{"compound": "tetragonal ZrO2", "space_group": "No. 137", "system": "ruthenium replacing zirconium", "method": "DD-RSH-CAM", "closest ruthenium–oxygen distance, charge state +4 [angstrom]": 1.78, "ruthenium displacement from the lattice site in the +4 charge state [angstrom]": 0.19, "closest ruthenium–oxygen distance, charge state +1 [angstrom]": 1.90, "ruthenium displacement from the lattice site in the +1 charge state [angstrom]": 0.40, "closest ruthenium–oxygen distance, charge state 0 [angstrom]": 1.90, "ruthenium displacement from the lattice site in the 0 charge state [angstrom]": 0.38}
{"compound": "tetragonal HfO2", "system": "ruthenium replacing hafnium", "method": "DFT-HSE06", "remark": "this charge state isn't settled", "closest ruthenium–oxygen distance, charge state +1 [angstrom]": 1.90, "ruthenium displacement from the lattice site in the +1 charge state [angstrom]": 0.45, "closest ruthenium–oxygen distance, charge state 0 [angstrom]": 1.91, "ruthenium displacement from the lattice site in the 0 charge state [angstrom]": 0.34, "closest ruthenium–oxygen distance, charge state -1 [angstrom]": 2.03, "ruthenium displacement from the lattice site in the -1 charge state [angstrom]": 0.32}
{"compound": "YAG (Y3Al5O12)", "system": "ruthenium replacing yttrium", "method": "DD-RSH-CAM", "closest ruthenium–oxygen distance, charge state 0 [angstrom]": 2.09, "ruthenium displacement from the lattice site in the 0 charge state [angstrom]": 0.08, "closest ruthenium–oxygen distance, charge state -1 [angstrom]": 2.34, "ruthenium displacement from the lattice site in the -1 charge state [angstrom]": 0.01, "closest ruthenium–oxygen distance, charge state -2 [angstrom]": 2.09, "ruthenium displacement from the lattice site in the -2 charge state [angstrom]": 0.97}
{"compound": "rhombohedral YOF", "space_group": "No. 166", "system": "ruthenium replacing yttrium", "method": "DFT-HSE06", "closest ruthenium–oxygen distance, charge state -3 [angstrom]": 2.09, "ruthenium displacement from the lattice site in the -3 charge state [angstrom]": 1.25}
{"compound": "anatase TiO2", "space_group": "I41/amd", "system": "interstitial Ru", "method": "DFT-r2SCAN", "remark": "the guest may have taken a host atom's site", "closest ruthenium–oxygen distance, charge state +5 [angstrom]": 1.85, "closest ruthenium–oxygen distance, charge state +4 [angstrom]": 1.92}
{"compound": "rhombohedral Pb2ZrTiO6", "space_group": "No. 160", "system": "ruthenium replacing titanium", "method": "DFT-HSE06", "closest ruthenium–oxygen distance, charge state 0 [angstrom]": 1.92, "ruthenium displacement from the lattice site in the 0 charge state [angstrom]": 0.13, "closest ruthenium–oxygen distance, charge state -1 [angstrom]": 2.02, "ruthenium displacement from the lattice site in the -1 charge state [angstrom]": 0.15, "closest ruthenium–oxygen distance, charge state -2 [angstrom]": 2.07, "ruthenium displacement from the lattice site in the -2 charge state [angstrom]": 0.17}